Simulation summary

Calculations on the ligand transfer O* + Htfac → O-H* + tfac* (tfac = trifluoroacetylacetonate), which hands tfac to a top Hf atom (originally bonded to 6 O) on clean m-HfO$_2$($\bar{1}$11) (in-plane supercell area: 1.31 nm2) with rev-vdW-DF2//r²SCAN+rVV10 (remark: not checked against measurements) yield an adsorption energy before reaction (negative if bound) of -1.19 eV, a reaction energy (from the separated reactants to the product) of -2.12 eV and a reaction energy (from the separated reactants to the product, in the surface's lowest form found) of -2.48 eV. Calculations on the reaction O-H* + InMe3 → O-InMe2* + CH4 (first ligand exchange) on α-quartz SiO$_2$(10$\bar{1}$0) hydroxylated with 7.6 vicinal silanols per square nanometre (1.31 nm² simulation cell) with RPBE//r²SCAN+rVV10 (remark: not checked against measurements) yield an adsorption energy before reaction (negative if bound) of 0.18 eV, a reaction energy (from the separated reactants to the separated products) of -1.27 eV, a reaction energy (from the separated reactants to the adsorbed products, before desorption) of -1.17 eV and a desorption energy of the gaseous product of -0.11 eV. Calculations on the reaction N-H* + GaMe3 → N-GaMe2* + CH4 (first ligand exchange) on TiN(111), with a full layer of NH in the places of the next N (0.93 nm² simulation cell) with r²SCAN+rVV10 (remark: not checked against measurements) yield an adsorption energy before reaction (negative if bound) of -0.61 eV, a reaction energy (from the separated reactants to the separated products) of -1.17 eV, a reaction energy (from the separated reactants to the adsorbed products, before desorption) of -1.37 eV and a desorption energy of the gaseous product of 0.19 eV. With r²SCAN+rVV10, we obtain for the reaction WF6 → WF5* + F* (dissociative adsorption) on bare Au(111) surface (1.16 nm² simulation cell) (remark: not checked against measurements) an adsorption energy before reaction (negative if bound) of -0.40 eV. With HSE06-D3(BJ)//r²SCAN+rVV10, we obtain for the etch step (*Ge)SiH2Cl + HCl(g) → *GeH + SiH2Cl2(g) (HCl breaking the last Si-Ge back bond) on Ge(111), with one H on each top Ge atom (1.25 nm² cell) (remark: not checked against measurements) an adsorption energy before reaction (negative if bound) of -0.25 eV, a reaction energy (from the separated reactants to the separated products) of -0.29 eV, a reaction energy (from the separated reactants to the adsorbed products, before desorption) of -0.63 eV and a desorption energy of the gaseous product of 0.34 eV. With rev-vdW-DF2//r²SCAN+rVV10, we obtain for the reaction O-H* + ZrCp(NMe2)3 → O-Zr(C5H5)(NMe2)2* + HNMe2 (first ligand exchange) on hydroxylated alpha-Al$_2$O$_3$(0001) with 5.1 singly coordinated (terminal) OH and 5.1 bridging OH per nm² (1.37 nm² simulation cell) (remark: not checked against measurements) an adsorption energy before reaction (negative if bound) of -1.35 eV and a reaction energy (from the separated reactants to the separated products, at the best site found) of -1.60 eV. Calculations on the reaction H2S(g) → SH* + H* (dissociative adsorption) at two atoms of one trimer (bare As and bare As) on clean GaAs(111)B-2×2 (1.66 nm² cell) with r²SCAN+rVV10 (remark: not checked against measurements) yield an adsorption energy before reaction (negative if bound) of -0.23 eV. Calculations on the etch step (*C)2(*CH)CH + HCl(g) → (*C)2(*CH)CCl + H2(g) (HCl replacing H) on diamond(100)(2×1) with a single H on every dimer atom (lateral cell size: 1.01 nm²) with rev-vdW-DF2//r²SCAN+rVV10 (remark: not checked against measurements) yield an adsorption energy before reaction (negative if bound) of -0.13 eV, a reaction energy (from the separated reactants to the separated products) of 0.50 eV, a reaction energy (from the separated reactants to the adsorbed products, before desorption) of 0.45 eV and a desorption energy of the gaseous product of 0.05 eV. With RPBE//r²SCAN+rVV10, we obtain for the etch step (*N)2SiF2 + H(g) → (*N)SiF2• + *NH (H• breaking the Si-N back bond, from the N side; once the site has reacted with 1 HF; the site also has a dative bond to *NH2) on β-Si3N4(0001) with 6.0 NH2 and 6.0 NH per nm² (1.50 nm² cell) (remark: not checked against measurements) an adsorption energy before reaction (negative if bound) of 0.10 eV. Calculations on the etch step (*Ge)2(*SiH)Ge• + CF4(g) → (*Ge)2(*SiH)GeF + CF3(g) (the dangling bond taking F from CF4) on (2×1)-reconstructed Si$_{0.5}$Ge$_{0.5}$(100) surface with each dimer atom terminated by one hydrogen atom (lateral cell size: 1.22 nm²) with RPBE//r²SCAN+rVV10 (remark: not checked against measurements; one random arrangement of the alloy) yield an adsorption energy before reaction (negative if bound) of 0.18 eV, a reaction energy (from the separated reactants to the separated products) of 0.61 eV, a reaction energy (from the separated reactants to the adsorbed products, before desorption) of 0.80 eV and a desorption energy of the gaseous product of -0.19 eV. Calculations on the ligand transfer F* + SiCl(CH3)3 → Cl* + SiF(CH3)3, which hands Cl to a top Zr atom (originally bonded to 5 F and 3 O) on fluorinated m-ZrO$_2$($\bar{1}$11) with 18.0 F/nm² (in-plane supercell area: 1.33 nm2) with RPBE//r²SCAN+rVV10 (remark: not checked against measurements; the starting site has a lower form; the surface is metastable, as it has a lower form) yield an adsorption energy before reaction (negative if bound) of 0.40 eV, a reaction energy (from the separated reactants to the adsorbed products, before desorption) of 0.92 eV and a reaction energy (from the separated reactants to the separated products, in the surface's lowest form found) of 0.21 eV. With RPBE//r²SCAN+rVV10, we obtain for the reaction N2H4 → NHNH2* + H* (dissociative adsorption) on anatase TiO$_2$(101) without adsorbates (computational cell spanning 1.16 nm^2) (remark: not checked against measurements) an adsorption energy before reaction (negative if bound) of -0.64 eV, a reaction energy (from the separated reactants to the product) of 0.32 eV and a reaction energy (from the separated reactants to the product, at the best site found) of 0.18 eV. With RPBE//r²SCAN+rVV10, we obtain for the reaction SiH2Cl2(g) → SiH2Cl* + Cl* (dissociative adsorption; SiH2Cl goes to the In adatom and Cl to the In rest atom) at an adatom and the nearest rest atom (bare In and bare In) on clean InN(0001) with a 2×2 In-adatom reconstruction (1.30 nm² simulation cell) (remark: not checked against measurements; its electronic state is in doubt) an adsorption energy before reaction (negative if bound) of 0.25 eV. Calculations on the reaction AsH3(g) → AsH2* + H* (dissociative adsorption; AsH2 goes to the Ga atom and H to the As atom) at two bonded surface atoms (bare Ga and bare As) on clean In0.5Ga0.5As(110) (1.46 nm² cell) with RPBE//r²SCAN+rVV10 (remark: not checked against measurements; one random arrangement of the alloy) yield an adsorption energy before reaction (negative if bound) of -0.06 eV, a reaction energy (from the separated reactants to the product) of 0.35 eV and a reaction energy (from the separated reactants to the product, at the best site found) of -0.11 eV. Calculations on the reaction NH3(g) → NH2* + H* (dissociative adsorption; NH2 goes to the Ga atom and H to the Sb atom) at two bonded surface atoms (bare Ga and bare Sb) on adsorbate-free GaSb(110) (1.58 nm² simulation cell) with ωB97M-V//r²SCAN+rVV10 (remark: not checked against measurements) yield an adsorption energy before reaction (negative if bound) of -1.23 eV and a reaction energy (from the separated reactants to the product) of 0.23 eV. Calculations on the reaction O-H* + SiMe3(NHSiMe3) → O-SiMe3* + SiMe3(NH2) (first ligand exchange) on amorphous InGaZnO$_4$ with a surface OH density of 6.9 nm⁻² (computational cell spanning 1.16 nm^2) with RPBE//r²SCAN+rVV10 (remark: not checked against measurements; one patch of a glass that a learned potential made) yield an adsorption energy before reaction (negative if bound) of 0.30 eV, a reaction energy (from the separated reactants to the separated products) of -0.34 eV, a reaction energy (from the separated reactants to the separated products, at the best site found) of -0.26 eV, a reaction energy (from the separated reactants to the adsorbed products, before desorption) of 0.24 eV and a desorption energy of the gaseous product of -0.58 eV. Calculations on the etch step (*Si)2SiBr2 + HBr(g) → (*Si)SiBr3 + *SiH (HBr breaking the Si-Si back bond; once the site has reacted with 1 Br2) on mono-Br-terminated Si(100)-(2×1) (one Br bonded to each dimer atom) (in-plane supercell area: 1.18 nm2) with rev-vdW-DF2//r²SCAN+rVV10 (remark: not checked against measurements; includes the strain of a crowded layer; one ligand starts as a bridge to another atom) yield an adsorption energy before reaction (negative if bound) of -0.18 eV. Calculations on the reaction H2(g) + CH3* → H* + CH4(g) (exchange with a surface group; the molecule's H atom bonds to the surface group's C atom, and the rest of the molecule stays on the surface) at a surface Al atom on otherwise bare AlSb(110) (H on an adjacent Sb, 1.61 nm² surface cell) with RPBE//r²SCAN+rVV10 (remark: not checked against measurements) yield an adsorption energy before reaction (negative if bound) of 0.05 eV, a reaction energy (from the separated reactants to the separated products) of -0.11 eV, a reaction energy (from the separated reactants to the separated products, at the best site found) of -0.38 eV, a reaction energy (from the separated reactants to the adsorbed products, before desorption) of 0.00 eV and a desorption energy of the gaseous product of -0.11 eV. With ωB97M-V//r²SCAN+rVV10, we obtain for the reaction Ga(CH3)3(g) → Ga(CH3)2* + CH3* (dissociative adsorption; Ga(CH3)2 goes to the Sb atom and CH3 to the Ga atom) at two bonded surface atoms (bare Ga and bare Sb) on clean GaAs(110) (1.35 nm² cell) (remark: not checked against measurements) an adsorption energy before reaction (negative if bound) of -0.86 eV and a reaction energy (from the separated reactants to the product) of -1.28 eV. With r²SCAN+rVV10, we obtain for the ligand transfer F* + ZrCl4 → Cl* + ZrFCl3, which hands Cl to a top Zn atom (originally bonded to 4 F and 1 O) on (10$\bar{1}$0) surface of fluorinated wurtzite-type ZnO, 11.9 F atoms/nm² (in-plane supercell area: 1.34 nm2) (remark: not checked against measurements; other bonds change too; the surface is metastable, as it has a lower form) an adsorption energy before reaction (negative if bound) of -2.29 eV. With r²SCAN+rVV10, we obtain for the reaction TiCl4 → TiCl3* + Cl* (dissociative adsorption) on bare Al(111) surface (1.10 nm² simulation cell) (remark: not checked against measurements; a structure isn't fully relaxed) an adsorption energy before reaction (negative if bound) of -1.15 eV. Calculations on the reaction AsH3(g) + CH3* → AsH2* + CH4(g) (exchange with a surface group; the molecule's H atom bonds to the surface group's C atom, and the rest of the molecule stays on the surface) at a surface In atom on otherwise clean InP(110) (a neighbouring P bears H, 1.47 nm² cell) with HSE06-D3(BJ)//r²SCAN+rVV10 (remark: not checked against measurements) yield an adsorption energy before reaction (negative if bound) of -0.87 eV, a reaction energy (from the separated reactants to the separated products) of -1.23 eV, a reaction energy (from the separated reactants to the adsorbed products, before desorption) of -1.52 eV and a desorption energy of the gaseous product of 0.29 eV. With r²SCAN+rVV10, we obtain for the reaction GaCl3(g) → GaCl2* + Cl* (dissociative adsorption; GaCl2 goes to the Sn atom and Cl to the Ge atom) at the two atoms of one dimer (bare Ge and bare Sn) on otherwise H-terminated Ge(001)-(2×1) (2.56 nm² simulation cell) (remark: not checked against measurements) an adsorption energy before reaction (negative if bound) of -2.02 eV and a reaction energy (from the separated reactants to the product, at the best site found) of -1.99 eV. Calculations on the reaction ZnEt2 → ZnEt* + Et* (dissociative adsorption) on single-layer hexagonal BN (computational cell spanning 1.35 nm^2) with RPBE//r²SCAN+rVV10 (remark: not checked against measurements) yield an adsorption energy before reaction (negative if bound) of 0.34 eV and a reaction energy (from the separated reactants to the product) of 1.99 eV. With rev-vdW-DF2//r²SCAN+rVV10, we obtain for the etch step CCl4(g) → CCl3 (on 1 Ag) + Cl (on 3 Ag) (CCl4 breaking its C-Cl bond) on pristine Ag(111) surface (in-plane supercell area: 1.15 nm2) (remark: not checked against measurements) an adsorption energy before reaction (negative if bound) of -0.37 eV and a reaction energy (from the separated reactants to the product) of -1.31 eV. With HSE06-D3(BJ)//r²SCAN+rVV10, we obtain for the etch step Cl2(g) → Cl (on 1 In and 1 O) + Cl (on 2 In), with the surface's In-O parted (Cl2 breaking its Cl-Cl bond) on bare bixbyite In2O3(111) (1.78 nm² cell) (remark: not checked against measurements) an adsorption energy before reaction (negative if bound) of -0.54 eV, a reaction energy (from the separated reactants to the product) of -1.41 eV and an energy of the same dissociation (from the separated reactants to its lowest product found, which may be bonded otherwise than in the equation) of -2.03 eV. With ωB97M-V//r²SCAN+rVV10, we obtain for the ligand transfer F* + Hacac → acac* + HF, which hands acac to a top Al atom (originally bonded to 5 F) on five-coordinate site of α-AlF$_3$(01$\bar{1}$2) (in-plane supercell area: 1.92 nm2) (remark: not checked against measurements) an adsorption energy before reaction (negative if bound) of -2.38 eV and a reaction energy (from the separated reactants to the separated products) of -1.32 eV. With rev-vdW-DF2//r²SCAN+rVV10, we obtain for the reaction AsH3(g) → AsH2* + H* (dissociative adsorption; AsH2 goes to the In atom and H to the As atom) at a threefold atom at the trench's edge and the dimer atom that it bears (bare In and bare As) on clean InAs(001) beta2(2x4) (2.96 nm² simulation cell) (remark: not checked against measurements) an adsorption energy before reaction (negative if bound) of -0.44 eV and a reaction energy (from the separated reactants to the product) of -0.66 eV. Calculations on the reaction ZnEt2 → ZnEt* + Et* (dissociative adsorption) on bare MgO(100) facet (1.41 nm² simulation cell) with r²SCAN+rVV10 (remark: not checked against measurements) yield an adsorption energy before reaction (negative if bound) of -0.94 eV. Calculations on the reaction S-H* + TiCl4 → S-TiCl3* + HCl (first ligand exchange) on zinc-blende ZnS(110), with one H$_2$S for each top Zn, a third of them split into SH and H (1.22 nm² simulation cell) with HSE06-D3(BJ)//r²SCAN+rVV10 (remark: not checked against measurements; the reference surface relaxed to a lower form) yield an adsorption energy before reaction (negative if bound) of -0.82 eV, a reaction energy (from the separated reactants to the separated products) of -0.10 eV, a reaction energy (from the separated reactants to the separated products, at the best site found) of -0.31 eV, a reaction energy (from the separated reactants to the adsorbed products, before desorption) of -0.49 eV and a desorption energy of the gaseous product of 0.39 eV. With rev-vdW-DF2//r²SCAN+rVV10, we obtain for the ligand transfer F* + AlCl(CH3)2 → Cl* + AlF(CH3)2, which hands Cl to a top Sn atom (originally bonded to 5 O and 1 F) on fluorine-terminated rutile SnO$_2$(110) at 9.3 F nm⁻² (in-plane supercell area: 1.29 nm2) (remark: not checked against measurements; its electronic state is in doubt; sensitive to the slab's thickness) an adsorption energy before reaction (negative if bound) of -1.74 eV.